Calculated properties

Al2B3N5 in Imm2 by B1WC -> calculated electronic band gap 4.38 eV
La2Ni4AsPN2 in Amm2 by r2SCAN -> calculated electronic band gap 0.00 eV
SnSi2 in P3m1, under biaxial strain of +2.4% in the (0001) plane by PBEsol+SOC -> calculated electronic band gap 0.00 eV
Li2Be2PBi in P4mm by rSCAN -> calculated electronic band gap 0.66 eV